1. K₂NaBr₃ (Immm): rev-vdW-DF2 (remark: doubtful: it includes the strain energy of another functional's geometry) ΔHf -1.90 eV/atom
2. CdIn₂SiAsP₃ (Cm): hybrid DFT (HSE06) ΔHf -0.29 eV/atom
3. Fe2AlSi (P4/mmm): DFT (PBEsol) ΔHf -0.57 eV/atom
4. SnCd₄Se₅ (I4̄), +2% biaxial strain in the (001) plane: DFT (r2SCAN) computed direct gap Eg,dir 1.710 eV
5. GaAl₂BN₄ (I4̄), at 4 GPa: DFT (r2SCAN) computed bandgap energy 3.69 eV
6. Al₂Ga₂SbAs₃ (Pmm2), +1.5% biaxial strain in the (001) plane, other dimensions held: DD-RSH-CAM computed bandgap energy 1.18 eV
7. SnPb₃CGe₃ (P3m1): DFT (r2SCAN) computed bandgap energy 0.00 eV
8. Al (P6/mmm): DFT (PBEsol) lowest optical-branch frequency at the BZ center (negative for an imaginary mode) -78.20 cm⁻¹